First-principles data

At the DFT-r2SCAN level, the (11-20) surface of CdZnSeTe in R3m (4.3 Å film) shows a mean distance to the nearest neighbour of 2.485 Å, a distance between the film's outermost nuclei of 2.634 Å and a shortest distance between two atoms of 2.395 Å. According to PET-OMat-S (machine-learned potential), a (010) slab of ZrCoH3 (zirconium cobalt hydride) in Cmcm, orthorhombic (15.4 Å thick film) has a surface energy of 1.83 J/m². According to DFT-PBEsol, Hf4 Sn1 Zn1 (010) in C2/m, monoclinic (3.6 Å thick film) has a surface energy of 1.92 J/m². At the PBE+D3(BJ) level, S2 Te2 V1 W1 in P3m1, trigonal shows a density of states within about 0.4 eV of the Fermi level of 0.336 states/eV per atom, a spin polarisation near the Fermi level of -26.36 % and a largest spin moment on one atom of 0.679 μB.